{"compound": "GaAlO₃", "space_group": "No. 148", "method": "rSCAN", "remark": "doubtful: it includes the strain energy of another functional's geometry", "relative energy E_rel (reference: R3c ordering) [meV/atom]": 13.50}
{"compound": "LiNbO₃", "space_group": "No. 146", "system": "R3 configuration, 71% heteroatomic pairs", "method": "GGA-PBE", "remark": "doubtful: it includes the strain energy of another functional's geometry", "relative energy E_rel (reference: R3c ordering) [meV/atom]": 80.65}
{"compound": "ScGaO3", "space_group": "R-3", "system": "R-3 order with 38% unlike pairs", "method": "MACE-MPA-0 (machine-learned potential)", "relative energy E_rel (reference: R3c ordering) [meV/atom]": -1.167}